Formula  Space group  Method  Result
Nb3Fe  P4/mmm  MACE-MPA-0 (machine-learned potential)  elastic constant C44 43.81 GPa; Poisson's ratio (Hill average) 0.373; longitudinal speed of sound in a polycrystal 5.711 km/s; transverse speed of sound in a polycrystal 2.569 km/s; elastic Debye temperature 338.5 K
tetragonal ordered Si$_{0.5}$Ge$_{0.5}$  P-4m2  GFN1-xTB (tight binding)  elastic constant C44 47.14 GPa; Poisson's ratio (Hill average) 0.283; Vickers hardness (empirical estimate) 5.886 GPa; longitudinal speed of sound in a polycrystal 5.970 km/s; transverse speed of sound in a polycrystal 3.282 km/s; elastic Debye temperature 382.4 K